[r2SCAN+rVV10] T-phase (P42/nmc) ZrO2 (101) film with 5 layers of metal ions and vacuum on both sides, -3% biaxially strained bare slab, indexed to a 3.6 × 3.6 × 5.2 Å cell (remark: the same calculation in HSE06 missed its lab check; the k-mesh can miss a band edge): ionization energy from the bulk VBM averaged over both surfaces = 7.86 eV
[rev-vdW-DF2] coherent epitaxial Fe film on Co(0001) (remark: the same calculation in r2SCAN+rVV10 missed its lab check on wetting): formation energy per atom of monolayer 3 relative to the unstrained bulk metal = 0.15 eV
[DFT-r2SCAN] low-density amorphous structure of InGaZnO4 at 5.24 grams per cubic centimetre, Ga atom (bonded to 4 O; 3.96 Å from the defect) at interstitial H (charge -1; as H on metal; nearest metals In at 1.7 Å, Ga at 3.1 Å, Ga at 3.5 Å, Zn at 3.7 Å and Ga at 3.7 Å) (remark: such values missed their lab check; a learned potential made the glass; usually not the lowest form at this charge; the sign means little, as η is near 1): ⁷¹Ga quadrupole coupling constant (C_Q) = -14.4 MHz, electric-field-gradient (EFG) asymmetry η = 0.90
[r2SCAN+rVV10] amorphous silicon oxycarbide with 9% C and no H (modelled as Si42C10O64), reaction Si-C + H2 → Si-H + H-C of one molecule with one Si-C bond, at one 1.98 Å bond picked for a low transition state and for a low product, with the attacked Si bonded to 3 O and 1 C, and the leaving C to 4 Si at angles of 108°, 108° and 120° to the bond (remark: this method missed its lab check on reaction energies; the glass is a bond-switching model): change in Gibbs free energy on reaction at 1 bar per gaseous species and 25 °C = -0.70 eV, change in Gibbs free energy on reaction at 1 bar per gaseous species and 400 °C = -0.18 eV, change in Gibbs free energy on reaction at 1 bar per gaseous species and 900 °C = 0.53 eV
[r2SCAN + transition-state theory with r2SCAN vibrations] Zr2Si in I4/mcm, missing Si atom (v_Si) (remark: this method missed its lab check on diffusion in compounds): log10 of the defect diffusion coefficient along the c axis in cm²/s at 300 °C = -15.6
[rev-vdW-DF2 on r2SCAN+rVV10 geometries] organosilicate glass (SiCOH) with CH3/Si = 2/3 (Si27C18O45H54 model), reaction Si-CH3 + HBr → Si-Br + CH4 of one molecule with one Si-CH3 bond, representative scissile bond of 1.83 Å, attacked Si center bearing 3 O and 1 C, departing C bearing 3 H and 1 Si, angled 109°, 110° and 113° from that bond (remark: not checked against measurements; the glass is a bond-switching model): E(pre-reaction complex) − E(empty glass) − E(free molecule) = -0.40 eV
[r2SCAN-D4//PBE0-D3(BJ)] the gas-phase reaction InCl2(OSiMe3) → InCl2 + OSiMe3 (remark: not checked against measurements): DH_298 (bond dissociation enthalpy) = 335.5 kJ mol⁻¹
[DFT-PBEsol] B4 Zn0.67Mg0.33O with 2.08% Se occupancy of the anion site, stress-free, Zn32Mg16O47Se SQS supercell, one configuration, monodomain (remark: the same calculation in r2SCAN+rVV10 missed its lab check): d33 = 15.2 pm/V, d31 = -7.0 pm/V, d15 = -11.4 pm/V, effective piezoelectric coefficient d33,f of a clamped film along c = 7.68 pm/V
[ωB97X-D3(BJ)] pre-reactive complex for the silylation reaction RuCl2(CO)3 + SiH4 → Ru(SiH3)Cl(CO)3 + HCl in the gas phase, singlet spin state: distance between the H and Cl atoms that become bonded in the reaction = 2.94 angstrom, Mayer bond order of the H–Cl bond formed in the reaction = 0.00
[r2SCAN+rVV10//rev-vdW-DF2] SiICH2CHCH2 adsorbate on the Co/Si-terminated CoSi(100) facet (remark: the same calculation in rev-vdW-DF2 missed its lab check; the slab's lower magnetic state isn't used): formation energy relative to CH4(g), SiH4(g), HI(g) and H2(g) = -0.31 eV
[RPBE ΔSCF on r2SCAN+rVV10 geometries] (111)-oriented CoSi2 with a bare surface ending in the atomic planes Si, Co, Si, F atom (bonded to C; one of 3 alike) of intact adsorbed CF3COOH, adsorbed at a surface density of 0.91 × 10¹⁴ per cm² (remark: not checked against measurements; at best metastable, as a reacted form is lower): F 1s XPS chemical shift referenced to F bonded to C in the free CF3COOH molecule after addition of the adsorbate-free surface's work function = -1.51 eV
[HSE06 (partly with r2SCAN force constants) + T-matrix and Boltzmann transport] 4H-silicon carbide, manganese-for-carbon substitution, 4H structure, Mn relaxed from the quasi-cubic C site to an interstitial-like position next to the vacancy, defect charge +2, 3 unpaired spins, no electron-phonon scattering, defect density 1e20 cm^-3, orientationally averaged (remark: the same calculation in r2SCAN missed its lab check on dopants that give free carriers; the defect's scattering is probably a little low; leaves out scattering by the defect's spin or reorientation; from a small supercell, whose images affect the defect strongly): phonon thermal conductivity at 200 K = 247 W/(m K), phonon thermal conductivity at 400 K = 113 W/(m K), phonon thermal conductivity at 600 K = 79.5 W/(m K)
[PBEsol + non-self-consistent spin-orbit coupling on rescaled r2SCAN geometries] Ir in Fm-3m, freestanding (111) thin film (t = 3.11 nm), thickness: 14 atomic layers, top-side adsorbate: ordered O at 7.8 atoms/nm², temperature: 300 K, transport direction: [1-21] (remark: not checked against measurements): ballistic conductance per unit width = 56.4 G₀/nm, ballistic conductance per unit cross-sectional area = 1.41 ×10¹⁵ S/m², ratio of ballistic conductance per cross-sectional area to that of the bulk = 0.735, conductivity ratio σ/σ_bulk assuming equal, constant relaxation times = 0.572, ballistic conductance normalized to the clean-film value in the same crystallographic direction = 0.862
[r2SCAN+rVV10] bare In0.5Ga0.5As(110) surface, reaction PH3(g) → PH2* + H* (dissociative adsorption; PH2 goes to the Ga atom and H to the As atom) at two bonded surface atoms (bare Ga and bare As), surface supercell of 1.46 nm² (remark: one random arrangement of the alloy): P-Ga internuclear distance across the new bond in the optimized product structure = 2.34 angstrom, H-As internuclear distance across the new bond in the optimized product structure = 1.51 angstrom
[HSE06//r2SCAN+rVV10] hydroxylated low-quartz SiO2(0001) with 9.7 × 10^14 cm⁻² geminal silanols, after adsorbing 5.6 × 10^14 cm⁻² HCl, cell area 1.44 nm²: highest occupied state of the slab relative to the vacuum level = -8.46 eV, E_LUMO − E_vac of the slab = -2.06 eV
[DD-RSH-CAM] wurtzite BeO, Mo interstitial (Mo_i): nearest-neighbor Mo-O distance (charge state +3) = 1.98 angstrom, nearest-neighbor Mo-O distance (charge state +2) = 2.03 angstrom, nearest-neighbor Mo-O distance (charge state +1) = 2.07 angstrom, nearest-neighbor Mo-Be distance (charge state 0) = 2.07 angstrom, nearest-neighbor Mo-Be distance (charge state -4) = 2.00 angstrom
[ωB97M(2)//PBE0-D3(BJ)] gas-phase reaction Mo(iPrCp)2H2 + H2 → Mo(iPrCp)H3 + iPrCpH (remark: not checked against measurements; far from the other functionals; a ground state's spin is unsure): reaction enthalpy at 298 K = 372.6 kJ mol⁻¹
[ωB97X-D3(BJ)] gas-phase reaction Al(CH3)3 + Si(OH)(CH3)(OSiH3)2 → Al(OSi(CH3)(OSiH3)2)(CH3)2 + CH4, second reactant: a molecular model of a silanol beside a methyl; surface modeled: a low-k organosilicate: distance between the newly bonded H and C atoms in the second product = 1.10 angstrom, Mayer's bond order for the new hydrogen-carbon bond in the second-listed product = 1.00
[RPBE//rev-vdW-DF2] CH2CHCH2* + O* → CH2CHCH* + OH* on Mo(110) (remark: not checked against measurements): reaction energy for separately adsorbed reactants and products = 0.76 eV
[LC-ωPBE-D3(BJ)/SMD//B3LYP-D4] wet-etch step in which F⁻(aq) cleaves the Si-Si bond of SiH2(OH)-Si(SiH3)(GeH3)2 (cluster model of SiGe), 3 additional explicit water molecules, 1 M etchant, associative mechanism (remark: this method missed its lab check): ΔG of the product complex vs. separated reactants (25 °C) = -31.9 kJ mol⁻¹
[harmonic transition-state theory on r2SCAN+rVV10//rev-vdW-DF2] reaction WH2Cp2* → WH2(cyclo[CCHCHCHCH])(Cp)* + H* on W(110) (remark: the same calculation in rev-vdW-DF2 missed its lab check on barriers; it probably has a faster way to split): log10 of the forward rate constant in s⁻¹ at 200 °C = 6.0, log10 of the forward rate constant in s⁻¹ at 300 °C = 7.3, log10 of the forward rate constant in s⁻¹ at 400 °C = 8.3, log10 of the reverse rate coefficient in s⁻¹ per surface site at 300 °C, for unit coverages of the reacting species = -1.4, base-10 logarithm of the reactive sticking coefficient at 300 °C = 0.0
[HSE06 on r2SCAN geometries] amorphous mixed oxide of indium, gallium and zinc in the atomic proportions 5:1:3, Zn atom (bonded to 4 O; 3.46 Å from the defect) at interstitial H (charge -1; as a hydroxyl; nearest metals Zn at 2.4 Å, In at 2.5 Å, In at 2.6 Å, In at 2.9 Å and In at 3.1 Å) (remark: such values missed their lab check; a learned potential made the glass; it may ionize in a larger cell; metals trap two of the electrons, and in HSE06 such forms are almost never as stable as charge +1; includes a lasting rearrangement of the glass): ⁶⁷Zn C_Q = -16.2 MHz
[B2GP-PLYP-D3(BJ)//ωB97X-D3(BJ)] gas-phase DEA reaction MoOI2 + e⁻ → MoOI + I⁻ (remark: not checked against measurements): 0 K thermochemical threshold energy = 0.39 eV
[r2SCAN+rVV10] Al0.67Sc0.33N (wurtzite), Ga content 25% of cation sites, stress-free, single Al20Sc16Ga12N48 special quasirandom structure, collective polarization reversal through the hexagonal-BN-like intermediate (remark: not checked against measurements): energy barrier for polarization reversal = 136.3 meV per formula unit, energy of the switched state relative to the initial state, with the dopant sites unchanged = 0.4 meV per formula unit